First-principles data

According to r²SCAN, CdCs2GeSO3 in P1 has an alloy formation enthalpy from the I-4 parent compounds Cs2CdGeO4 and Cs2CdGeS4 of 6.594 meV atom⁻¹.